Computed values

HSE06 run on wurtzite GaN (P63mc), vacancy of Ga, charge 0, spin 3/2, about C3v symmetry, nucleus: Ga with 4 N at 1.91 to 1.97 Å, 1.91 Å from the atom with the most spin, mean of 3 alike (remark: the isotropic part lacks core polarization) finished: principal ⁶⁹Ga hyperfine value (smallest in size) = -26.6 MHz, principal ⁶⁹Ga hyperfine value (middle in size) = -27.4 MHz, principal ⁶⁹Ga hyperfine value (largest in size) = -28.0 MHz
ωB97M-V//ωB97X-D3(BJ) run on gaseous Ta(OH)2⁺, triplet, cation of: dihydroxotantalum (remark: the singlet is spin-contaminated, so the true gap may differ much; a ground state's spin is unsure) finished: electronic energy of the singlet relative to the triplet = 0.02 eV
transition-state theory on ωB97M-V//r2SCAN+rVV10 run on amorphous Al2O3 with 7.2 OH per nm², reaction OH* + Si(nBu)(OH)3 → C4H11O3Si* + H2O (Si(nBu)(OH)3 = butyltrihydroxysilane), 1.11 nm² cell, gas at 10 Pa (remark: r2SCAN+rVV10 missed its lab check on sticking probabilities; one patch of a glass that a learned potential made; the slab has a lower form; with estimated vibrations) finished: Arrhenius activation energy of the reaction from the adsorbed state (250 °C) = 0.60 eV, log10 of the rate constant of the reaction from the adsorbed state in s⁻¹ (250 °C) = 7.9, log10 of the reverse rate constant in s⁻¹ (250 °C) = 12.8, log10 of the reaction probability per collision (250 °C) = -0.1
RPBE on rev-vdW-DF2 geometries run on one Mg atom on defect-free freestanding single-layer 1H-TaS2 (remark: the same calculation in r2SCAN+rVV10 missed its lab check) finished: binding energy (at its deepest site, against the free atom, positive if bound) = 2.05 eV, energy relative to the free atom (at the transition state for passing through) = 1.93 eV
ωB97M-V//ωB97X-D3(BJ) run on the gas-phase ion-pair formation e⁻ + Ga(acac)2 → Ga(acac)⁺ + acac⁻ + e⁻, acac: acetylacetonato (remark: not checked against measurements) finished: thermochemical threshold energy at 0 K = 7.07 eV
B2GP-PLYP-D3(BJ)//ωB97X-D3(BJ) run on dissociative electron capture by SbF yielding Sb⁻ + F in the gas phase (remark: not checked against measurements) finished: thermochemical threshold energy at 0 K = 3.15 eV
TASK on r2SCAN geometries run on Te-doped InAs (F-43m, 5.6×10²⁰ cm⁻³, 3.12% of As sites substituted), periodic array of neutral dopants, at the undoped r2SCAN+rVV10 lattice, no spin-orbit coupling (remark: not checked against measurements) finished: number of free electrons per dopant = 1
RPBE//rev-vdW-DF2 run on CHCHCCH* → C2H2* + CHC* reaction on silicon-terminated IrSi(011) (axes b < a < c) finished: activation barrier from the adsorbed reactant = 2.43 eV
HSE06 run on alpha-quartz SiO2 (P3221), As on Si's site next to interstitial F, charge +1, spin 1/2, about C1 symmetry, nucleus: Si with 4 O at 1.59 to 1.65 Å, 2.88 Å from the atom with the most spin (remark: the isotropic part lacks core polarization) finished: isotropic ²⁹Si hyperfine coupling a = 12.4 MHz, axial ²⁹Si hyperfine coupling b (A∥ = a + 2b) = 0.69 MHz
r2SCAN with a full core hole run on am-Ga2O3, O atom (of a hydroxyl; neighbours Ga at 1.89 Å (which has 4 O), Ga at 1.99 Å (5 O); H at 0.985 Å; 0.98 Å from the defect) at interstitial H (charge +1; as a hydroxyl; nearest metals Ga at 2.4 Å, Ga at 2.5 Å, Ga at 2.8 Å, Ga at 3.3 Å and Ga at 3.3 Å), 1 eV broadening, energy scale calibrated to ZnO's measured peak (remark: not checked against measurements; a learned potential made the glass; includes a lasting rearrangement of the glass) finished: peak cross-section of the O K-edge absorption (1st of 3 peaks) = 1.45 Mb, peak cross-section of the O K-edge absorption (2nd of 3 peaks) = 1.31 Mb, peak cross-section of the O K-edge absorption (3rd of 3 peaks) = 0.41 Mb
r2SCAN with a full core hole run on amorphous InGaZnO4 of low density (4.75 g/cm³), O atom (neighbours Zn at 1.90 Å (which has 5 O), In at 2.01 Å (4 O), In at 2.03 Å (5 O)), defect-free, quenched sample 2, 1 eV broadening, energy scale calibrated to ZnO's measured peak (remark: such values missed their lab check; a learned potential made the glass) finished: onset of the O K-edge absorption (where the cross-section reaches 0.25 Mb) = 531.14 eV, centroid of the O K-edge absorption (over 528 to 548 eV) = 538.33 eV, peak energy of the O K-edge absorption (1st of 3 peaks) = 535.0 eV, peak energy of the O K-edge absorption (2nd of 3 peaks) = 537.1 eV, peak energy of the O K-edge absorption (3rd of 3 peaks) = 538.9 eV
ωB97M-V//ωB97X-D3(BJ) run on gaseous TiEt, name: ethyltitanium finished: ground-state spin multiplicity = 4
LAK + Landauer transport run on fcc Rh(111) / ≈20 Å melt-quenched a-TaN / fcc Rh(111), the lowest in energy of 3 small samples, listed from the bottom up, close-packed rows parallel, the two leads twinned (remark: the same calculation in r2SCAN missed its lab check on sharp joins of pure metals; a learned potential made the glass) finished: specific resistance = 9.09 fΩ m², mean electron reflection probability = 95.3 %, Landauer conductance per area = 0.1049 ×10¹⁵ S/m²
PBE0-D3(BJ)//ωB97X-D3(BJ) run on gas-phase ion-pair formation e⁻ + Ta(allyl)Cl4 → TaCl4⁻ + allyl⁺ + e⁻ (remark: not checked against measurements; a ground state's spin is unsure) finished: thermochemical threshold energy at 0 K = 8.24 eV
TASK on r2SCAN geometries run on 4H polytype of SiC (P6₃mc) in which phosphorus occupies 1.56% of the silicon sites (7.6×10²⁰ dopants per cm³), periodic array of neutral dopants, site beside 4 C (quasi-cubic), at the undoped r2SCAN lattice, site symmetry 3m, no spin-orbit coupling (remark: not checked against measurements; another form is close in energy, and other methods may prefer it) finished: Fermi level above the conduction band edge (undoped host with as many electrons in jellium) = 0.337 eV
r2SCAN run on a-InGaZnO (In:Ga:Zn = 1:3:2), O atom (neighbours Ga at 1.85 Å (which has 3 O), Zn at 1.91 Å (5 O), Ga at 2.15 Å (5 O), In at 2.28 Å (6 O); 3.18 Å from the defect) at an O vacancy holding one H (charge 0; as H on metal; the missing O was bonded to 2 Ga and 1 Zn; nearest metals Ga at 1.8 Å, Ga at 1.9 Å, Zn at 2.6 Å, Ga at 3.5 Å and Zn at 3.6 Å) (remark: a learned potential made the glass; this form is never the stable one in HSE06) finished: net s spin on the atom (in its PAW sphere) = 0.005 electrons, net p spin on the atom (in its PAW sphere) = 0.049 electrons
rev-vdW-DF2 run on BN adsorbate on CoSi2(111), Si-terminated finished: net Bader charge on the adsorbate = -1.49 e, work function change on adsorption (one adsorbate per 1.12 nm²) = 0.01 eV, highest harmonic wavenumber of the adsorbate = 1520 cm-1
rev-vdW-DF2 run on CH2* dissociation to CH* + H* at the (321) surface of molybdenum finished: C-H distance in the transition state (breaking bond) = 1.46 Å, magnitude of the transition state's imaginary frequency (rigid slab) = 799 cm-1, net Bader charge on the adsorbate in the transition state = -1.05 e, zero-point correction to the forward barrier = -0.11 eV
ωB97X-D3(BJ) run on gaseous SiF3(OSiMe3), name: trifluoro(trimethylsiloxy)silane finished: Si-F distance (center to ligand) = 1.581 Å, Si-O distance (center to ligand) = 1.586 Å, smallest F-Si-F angle (at the central atom) = 107 degrees, largest F-Si-F angle (at the central atom) = 108 degrees, smallest F-Si-O angle (at the central atom) = 110 degrees, largest F-Si-O angle (at the central atom) = 112 degrees
rev-vdW-DF2 run on cyclo[CH2CH2CH2CH2CH] adsorbed on Co(0001) finished: net Bader charge on the adsorbate = -0.30 e, work function change on adsorption (one adsorbate per 0.85 nm²) = -1.21 eV, highest harmonic wavenumber of the adsorbate = 2997 cm-1
TASK on r2SCAN+rVV10 geometries run on a shorted capacitor of tetragonal (P4mm) PbTiO3 (001) between Pt(001) electrodes, 25 cation planes thick, ending in PbO, fcc Pt strained to fit the film, abrupt single-domain model (remark: the same calculation in HSE06 missed its lab check) finished: electron barrier (interface that the polarization points away from) = 1.55 eV, electron barrier (interface that the polarization points toward) = 1.10 eV, hole barrier (interface that the polarization points away from) = 1.00 eV, hole barrier (interface that the polarization points toward) = 1.45 eV
LDA run on monoclinic (P21/c) ZrO2 with Sr on 3.12% of the cation sites and Mo on 3.12% of the cation sites, stress-free, one quasi-random Zr30SrMoO64 cell (remark: not checked against measurements) finished: mean optical permittivity = 5.44
ωB97M-V/C-PCM//B3LYP-D4 with no outer waters and a literature proton hydration energy run on [PO2(OH)2]⁻ = [PO3(OH)]²⁻ + H⁺ (aqueous) (remark: the same calculation in ωB97M-V/SMD missed its lab check) finished: pKa at 25 °C = 16.7
PBEsol on r2SCAN geometries run on one extra Mo atom in organosilicate glass (SiCOH) with a 1:1 methyl:Si ratio, charge +1, Fermi level at mid-gap, mean over cells' lowest sites (remark: not checked against measurements; the glass is a bond-switching model) finished: solution energy (against bulk Mo) = 5.51 eV, solution energy (against a free Mo atom) = -1.61 eV